We ran RPBE on Ru (Fm-3m) (under a constant hydrostatic pressure of 4 GPa, in tension along [100], other stresses relaxed, stress and strain counted from the hydrostatic state) (remark: past the first instability in r2SCAN) and found that its Cauchy stress at 7.5% tensile strain is 23.1 GPa, its Cauchy stress at 10% tensile strain is 29.6 GPa, its Cauchy stress at 12.5% tensile strain is 35.4 GPa, its Cauchy stress at 15% tensile strain is 40.2 GPa, its Cauchy stress at 17.5% tensile strain is 43.6 GPa and its Cauchy stress at 20% tensile strain is 45.8 GPa.